First-principles data

[r2SCAN+rVV10] clean GaAs(110) surface, reaction Te (adatom) + As (top layer) → Te (top layer) + As (adatom) (an adatom's exchange into the top layer), 1.35 nm² cell (remark: its electronic state is in doubt): ΔZPE‡ = -0.01 eV
[r2SCAN+rVV10] 4H-SiC(0001) surface with each topmost Si atom capped by one OH, etch step (*C)3Si(OH) + HF(g) + H2O(g) → (*C)3SiF + H2O(g) + H2O(g) (HF replacing OH, with H2O as the proton's relay), 0.98 nm² cell (remark: on the hexagonally stacked one of this polytype's two terraces): ZPE correction to the activation energy from the adsorbed state = 0.01 eV, zero-point energy difference, transition state minus isolated reactants = 0.18 eV, ZPE contribution to E_coads of both molecules before reaction = 0.18 eV, ΔZPE of reaction (isolated reactants to isolated products) = 0.00 eV
[r2SCAN+rVV10] Ge(111) surface with each topmost Ge atom bonded to one H atom, etch step (*Ge)3GeH + H2O(g) → (*Ge)3Ge(OH) + H2(g) (H2O replacing H), 1.25 nm² cell: ZPE correction to the activation energy from the adsorbed state = -0.10 eV, zero-point energy difference, transition state minus isolated reactants = -0.07 eV, ΔZPE for reactant adsorption = 0.02 eV, ΔZPE of reaction (isolated reactants to isolated products) = -0.15 eV
[r2SCAN+rVV10] hydroxylated α-cristobalite SiO₂(101) with 4.9 single silanols per nm², reaction O-Hf(NEt2)3* + NH3 → O-Hf(NH2)(NEt2)2* + HNEt2 (co-reactant's ligand exchange; following O-H* + Hf(NEt2)4 → O-Hf(NEt2)3* + HNEt2; the grafted Hf is bonded to one O and one OH of the surface), 1.63 nm² cell: zero-point energy correction to the activation energy from the adsorbed state = -0.13 eV, zero-point vibrational contribution to the energy of the activated complex, relative to the separated reactants = -0.03 eV, zero-point correction to E_ads before reaction = 0.10 eV, ΔZPE of reaction (separated reactants → separated products) = 0.05 eV
[r2SCAN+rVV10] β-Si₃N₄ (0001) surface with NH₂ and NH densities of 6.0 and 6.0 nm⁻², respectively, reaction Hf-N-H* + TaCl5 → Hf-N-TaCl4* + HCl (next cycle's ligand exchange; following N-H* + HfCl4 → N-HfCl3* + HCl and then N-HfCl3* + NH3 → N-HfCl2(NH2)* + HCl and then N-HfCl2(NH2)* + NH3 → N-HfCl(NH2)2* + HCl and then N-HfCl(NH2)2* + NH3 → N-Hf(NH2)3* + HCl; the grafted Hf is bonded to one N and two NH2 of the surface), 1.50 nm² cell (remark: other bonds change too): zero-point energy correction to the activation energy from the adsorbed state = -0.23 eV, zero-point correction to E_ads before reaction = 0.15 eV
[r2SCAN+rVV10] mono-H-terminated Si(100)-(2×1) (one H bonded to each dimer atom), etch step (*Si)2(*SiH)SiH + HF(g) + H2O(g) → (*Si)(*SiH)SiHF + *SiH + H2O(g) (HF breaking the Si-Si back bond, with H2O as the proton's relay), 1.18 nm² cell: zero-point correction to the activation barrier from the adsorbed state = -0.04 eV, zero-point contribution to the energy of the transition state above the separated reactants = 0.12 eV, zero-point correction to the joint adsorption energy of both molecules before they react = 0.15 eV, ΔZPE of reaction (separated reactants → separated products) = 0.03 eV
[r2SCAN+rVV10] hydroxyl-terminated hexagonal La₂O₃(0001) with a surface OH density of 10.0 nm⁻², reaction O-H* + O-Hf(NEtMe)3* → (O)2Hf(NEtMe)2* + HNEtMe (later ligand exchange; following O-H* + Hf(NEtMe)4 → O-Hf(NEtMe)3* + HNEtMe; the grafted Hf is bonded to one O and one OH of the surface), 1.20 nm² cell: ΔZPE‡ = -0.11 eV, change in zero-point energy on reaction to the separated products = 0.04 eV
[r2SCAN+rVV10] otherwise H-covered Si(001)-2×1, reaction F* + H* → HF(g) (recombinative desorption) at the two atoms of one dimer (Ge-F and Ge-H), 2.36 nm² cell: ΔZPE‡ = -0.08 eV, change in zero-point energy on reaction to the separated products = -0.02 eV
[r2SCAN+rVV10] bare anatase TiO₂(101), etch step (*Cl)2(*O)(*OH)TiCl2 → the surface without it + TiCl4(g) (TiCl4 leaving; once the site has reacted with 4 HCl), 1.16 nm² cell (remark: the saddle covers only part of the step; the saddle may be that of another motion): zero-point energy correction to the barrier height = 0.01 eV
[r2SCAN+rVV10] Si(001)-(2×1):Cl with a single P atom directly beneath the reaction site, reaction SiCl2(g) + Cl* → SiCl3* (insertion in a surface bond) at a surface Si atom, 2.36 nm² cell: ΔZPE of the activation barrier, relative to the path's initial state = 0.01 eV, zero-point vibrational contribution to the energy of the activated complex, relative to the separated reactants = 0.02 eV, zero-point correction to E_ads before reaction = 0.04 eV, change in zero-point energy from the separated reactants to the product = 0.06 eV
[r2SCAN+rVV10] otherwise clean GaAs(001)-β2(2×4) surface, reaction AsH2* + H* → AsH* + H2(g) (elimination from an adsorbed fragment; the group's H leaves with the other site's H) at a threefold atom at the trench's edge and the dimer atom that it bears (Ga-AsH2 and As-H), 2.55 nm² cell: ΔZPE‡ = -0.10 eV
[r2SCAN+rVV10] F-terminated m-ZrO₂(1̄11) (18.0 F nm⁻²), ligand transfer F* + GeCl4 → Cl* + GeFCl3, which hands Cl to a top Zr atom (originally bonded to 5 F and 3 O), 1.33 nm² cell (remark: the starting site has a lower form; the surface is metastable, as it has a lower form): zero-point correction to the activation barrier from the adsorbed state = 0.00 eV, zero-point contribution to the energy of the transition state above the separated reactants = 0.02 eV, ΔZPE of adsorption before reaction = 0.01 eV, ΔZPE of reaction (separated reactants → separated products) = 0.00 eV